DFT results

## clean Ru(0001) surface, reaction Ru(acac)3 → Ru(acac)2* + acac* (Ru(acac)3 = tris(acetylacetonato)ruthenium) at a full inhibitor layer of (dimethylamino)trimethylsilane (bound by SiMe3(NMe2) → SiC5H14N* + ½ H2; 1.9 per nm²), 1.57 nm² supercell, gas pressure 10 Pa
transition-state theory on r²SCAN+rVV10 results
remark: not checked against measurements; from a constrained structure, not a true saddle; the inhibitors move aside, over an unknown barrier; with estimated vibrations
log10 A (s⁻¹), reaction from the adsorbed state, 250 °C: 8.6
log10(k/s⁻¹) from the adsorbed state at 250 °C: -25.2